Calculations on FeCoGe2 (space group R3m) with DFT (r2SCAN) yield a mass per unit volume of 6.77 g cm⁻³, an energy above the lowest-energy combination of other phases of 110 meV per atom, a crystal binding energy relative to isolated atoms of 4.29 eV/atom and a density of states at the Fermi level of 0.32 per eV per atom. Calculations on SrCoRh (space group P4/nmm) with DFT (r2SCAN) yield a mass per unit volume of 6.22 g cm⁻³, an energy above the lowest-energy combination of other phases of 140 meV per atom, a crystal binding energy relative to isolated atoms of 4.01 eV/atom and a density of states at the Fermi level of 0.39 per eV per atom.